First-principles data

Crystal  Space group  System  Theory  Remark  Formation energy [eV]
ordered In0.25Ga0.75S  P3m1  neutral sulfur vacancy (site 3 of 4), 32-atom cell, from the pure elements  PBE+D3(BJ)  -  3.25
fluorite cadmium(II) fluoride  Fm-3m  neutral native fluorine interstitial, 24-atom cell, F-rich  SevenNet-0 (machine-learned potential)  -  0.50
C2NbZr  R-3m  neutral native carbon interstitial, 28-atom cell, from the pure elements  GGA-PBEsol  -  4.07
Ge5SiTa3  C2  neutral tantalum vacancy (next to 9 Ge and 1 Si), 27-atom cell, from the pure elements  r2SCAN+D3(BJ)  doubtful: it includes the strain energy of another functional's geometry  2.82
hafnium silicon selenide  P4/nmm  neutral selenium vacancy, under -1% of biaxial strain in the (001) plane, 24-atom cell, from the pure elements  GGA-PBEsol  -  3.48
C2CrTi  R-3m  neutral titanium antisite on the chromium site, 28-atom cell, from the pure elements  GGA-PBE  doubtful: it includes the strain energy of another functional's geometry  -1.54
ordered Zr0.25Ti0.75O2  C222  neutral interstitial hydrogen, 36-atom cell, from the pure elements  SevenNet-l3i5 (machine-learned potential)  -  0.05
Ge2N4Si  P2_1/m  neutral silicon antisite on the germanium site (site 2 of 2), 28-atom cell, from the pure elements  GGA-PBE  -  -2.40
Nowotny–Juza AsLiMg  -  neutral lithium antisite on the magnesium site, 48-atom cell, from the pure elements  SCAN  doubtful: it includes the strain energy of another functional's geometry  0.95
Na7Al3O8  P-1  neutral Li interstitial, 36-atom cell, from the pure elements  LDA  doubtful: it includes the strain energy of another functional's geometry  0.61
ScGaYAlN4  Pm  neutral N vacancy (next to 2 Ga, 1 Sc and 1 Y), 32-atom cell, from the pure elements  GGA-PBEsol  -  2.93
ordered WS0.5Se1.5  P3m1  neutral sulfur antisite on the selenium site (site 3 of 3), 24-atom cell, from the pure elements  PBE+D3(BJ)  -  -0.58
In6GaAs7  P1  neutral In vacancy (site 1 of 6), 28-atom cell, from the pure elements  GGA-PBE  doubtful: it includes the strain energy of another functional's geometry  2.64
ordered Ga0.2Al0.8N  R3m  neutral gallium antisite on the aluminum site (site 4 of 4), 40-atom cell, from the pure elements  MACE-MPA-0 (machine-learned potential)  -  1.84
zinc-blende GaP  F-43m  neutral Ga-on-P antisite, 32-atom cell, P-rich  GGA-PBEsol  -  3.50
C2GeSi2Sn  P3m1  neutral tin antisite on the carbon site (next to 3 Si and 1 Sn), 24-atom cell, from the pure elements  PW91  doubtful: it includes the strain energy of another functional's geometry  1.11